Crystal & Space group & Case & Method & Result \\
\hline
Zn$_{3}$NF$_{3}$ & Pm-3m, no. 221 & - & r2SCAN+D3(BJ) & hole effective mass (harmonic mean over directions) 0.740 m₀ \\
zinc-blende InP & F-43m & -1% biaxial strain in the (110) plane & GFN1-xTB (tight binding) & strain energy per atom 1.849 meV/atom; mean in-plane stress σ$_{∥}$ (positive = tensile) -1.125 GPa \\
Hf$_{2}$GeN & P6$_{3}$/mmc, no. 194 & +2.4% biaxial strain in the (0001) plane & SevenNet-l3i5 (machine-learned potential) & strain energy per atom 11.43 meV/atom; mean in-plane stress σ$_{∥}$ (positive = tensile) 4.976 GPa \\
Sc3GaAl2N6 & P-3m1 & on the lattice of Sc3InAl2N6 & HSE06 & calculated E$_{g}$ 2.21 eV \\
Ga$_{3}$AlP$_{2}$Sb$_{2}$ & R3m, no. 160 & - & PET-OMat-S (machine-learned potential) & elastic tensor component C$_{44}$ 30.12 GPa; ν$_{H}$ 0.259; Vickers hardness (empirical model) 4.825 GPa; longitudinal sound speed in the polycrystalline material 4.707 km s⁻¹; speed of sound (shear waves, polycrystal) 2.686 km s⁻¹; elastic Debye temperature θ$_{D}$ 302.4 K \\
LaPdSi & P-6m2, no. 187 & -2.4% uniaxial strain along [1-100] & AM05 & mean atomic volume 21.6 Å3/atom \\
β-NaS & P6$_{3}$/mmc, no. 194 & +1% biaxial strain in the (0001) plane & PBEsol & perpendicular strain ε$_{⊥}$ along the (0001) normal -0.450 % \\
MgYCuZn & F-43m, no. 216 & on the lattice of MgScCuZn & HISS & calculated E$_{g}$ 0.00 eV \\